* Rb2TeO4 (space group I4/mmm), neutral O vacancy (next to 1 Te), 35-atom cell, from the pure elements: r2SCAN energy of formation 1.51 eV
* Ca<sub>2</sub>PtO<sub>4</sub> (space group Cmmm), neutral vacancy on the oxygen sublattice (4-fold site), 28-atom cell, from the pure elements: r²SCAN+D3(BJ) energy of formation 3.02 eV
* ordered Cd<sub>0.5</sub>Hg<sub>0.5</sub>S (space group I-42d), neutral cadmium on the mercury site, 32-atom cell, from the pure elements: SevenNet-0+D3(BJ) (machine-learned potential) energy of formation -0.98 eV
* Y2TiPd9 (space group P4/mmm), neutral Y vacancy, 24-atom cell, from the pure elements: PBEsol energy of formation 5.55 eV
* YCu<sub>3</sub>Ga<sub>2</sub> (space group P6<sub>3</sub>/mmc), neutral vacancy on the copper sublattice (7-fold site), 36-atom cell, from the pure elements: PET-MAD-S 1.6 (machine-learned potential) energy of formation 0.69 eV
* YGaO<sub>3</sub> (space group C2/c), neutral vacancy on the oxygen sublattice (site 1 of 3), 40-atom cell, from the pure elements: r2SCAN energy of formation 5.34 eV
* BaMg<sub>2</sub>Ag<sub>4</sub>Zn (space group R-3m), neutral vacancy on the silver sublattice (4-fold site), 32-atom cell, from the pure elements: HSE06 (remark: doubtful: it includes the strain energy of another functional's geometry) energy of formation 0.29 eV
* ordered Sn<sub>0.2</sub>Si<sub>0.8</sub> (space group Cm), neutral tin on the silicon site (site 4 of 5), 30-atom cell, Sn-rich: PET-MAD-S 1.6 (machine-learned potential) energy of formation 0.51 eV
* RbNaIrF<sub>6</sub> (space group P312), neutral sodium self-interstitial, 27-atom cell, from the pure elements: PET-OMat-S (machine-learned potential) energy of formation -2.87 eV
* CaVB<sub>4</sub> (space group P6/mmm), neutral vacancy on the calcium sublattice, 24-atom cell, from the pure elements: SOGGA energy of formation 1.66 eV
* Hf<sub>5</sub>NiSb<sub>3</sub> (space group P6<sub>3</sub>/mcm), neutral nitrogen in an interstitial position, 36-atom cell, from the pure elements: HSE06 (remark: doubtful: it includes the strain energy of another functional's geometry) energy of formation -1.63 eV
* ordered W<sub>0.5</sub>Mo<sub>0.5</sub>Se<sub>1.5</sub>Te<sub>0.5</sub> (space group Pmm2), neutral tungsten on the molybdenum site (site 1 of 2), 24-atom cell, from the pure elements: MACE-MPA-0 (machine-learned potential) (remark: doubtful: it includes the strain energy of another functional's geometry) energy of formation 0.43 eV